Simulation summary

NaCl-type thallium monoiodide / the RPA on two polymorphs (on PBEsol's orbitals) / random-phase approximation (RPA) energy referenced to the alternative crystal structure: 6 meV/atom